Relaxed structures from a DFT study of Bi on Al's site in GaAl7N8 (Cm)

They can include metastable forms and reference structures, such as a clean host or a free molecule. Learned potentials proposed many of the starting structures, and made any amorphous part.

A periodic cell (Al27BiGa4N32, charge -2, net moment 2 μB), relaxed in DD-RSH-CAM:
64
Lattice="-5.0094 -6.2314 -5.3961 5.0094 -6.2314 5.3961 -5.0098 -6.2314 5.3975" pbc="T T T"
Al -5 -7.791 -2.706
N -4.353 -9.36 -1.911
Al -2.493 -9.334 -1.859
Al -7.486 -9.338 -1.819
N -4.43 -6.238 -1.775
Al -2.488 -6.222 -1.8
Al -2.456 -3.142 -1.795
N -6.735 -9.073 -0.185
N -2.015 -9.248 -0.082
Ga -4.886 -9.349 -0.022
Al -0.13 -9.304 -0.038
Al -5.015 -6.248 0.028
N -1.959 -6.243 0.026
Ga -0.015 -6.242 -0.014
N -1.898 -3.114 0.03
Bi -7.853 -10.933 0.935
N -4.296 -10.948 0.916
Al -2.281 -10.902 0.904
N -0.247 -10.877 0.917
Al -2.519 -7.774 0.905
N 0.614 -7.844 0.9
N -4.372 -7.737 0.949
Al -2.493 -4.676 0.895
N 0.615 -4.654 0.898
N 0.615 -1.598 0.903
N -6.885 -14.009 2.688
Al -4.992 -14.025 2.696
N -1.878 -14.003 2.659
Al -4.857 -10.918 2.729
Al -4.991 -7.799 2.698
N -1.88 -7.828 2.659
Al 0.011 -7.813 2.688
N -1.884 -4.677 2.683
Al 0.012 -4.681 2.674
N -2.007 -10.908 2.837
Al -0.123 -10.914 2.765
N -6.652 -10.921 3.037
Al 2.503 -6.253 3.538
N 0.639 -6.237 3.516
N -4.41 -15.584 3.599
N -4.338 -12.525 3.584
Al -2.478 -12.504 3.645
N 0.622 -9.366 3.574
N -4.371 -9.303 3.62
Al -2.505 -9.32 3.642
Al -2.442 -6.255 3.587
N -4.369 -6.243 3.556
N -1.65 -6.524 5.215
N 2.955 -6.321 5.321
N -1.902 -12.443 5.444
Al -5.01 -9.36 5.388
N -1.956 -9.374 5.438
Ga -0.013 -9.342 5.415
Al 0.147 -6.266 5.369
Ga 4.904 -6.297 5.353
Al -2.477 -14.041 6.289
Al -2.501 -10.913 6.309
N 0.624 -10.943 6.322
Al -2.473 -7.768 6.286
N 0.655 -7.801 6.347
Al 2.507 -7.817 6.3
N -1.876 -14.039 8.087
N -1.869 -10.914 8.094
Al 0.029 -10.915 8.103
